Simulation summary

We ran r2SCAN on tetragonal ordered Sr$_{0.25}$Ca$_{0.75}$Pd (space group #123) and found that its bulk modulus is 57 GPa.
When tetragonal CaIr$_2$SiTi (space group #119) is calculated with r2SCAN, the bulk modulus is 147 GPa.